DFT results

BN (space group F-43m, cubic), substitutional C impurity at the B site complexed with a H interstitial defect, charge +1, spin 1/2, about C3v symmetry, nucleus: B with 4 N at 1.53 to 1.57 Å, 3.0 Å from the atom with the most spin, mean of 3 alike / r²SCAN on HSE06 geometries / boron-11 quadrupole coupling constant (QCC) -0.37 MHz / Voronoi spin population of the atom -0.002 electrons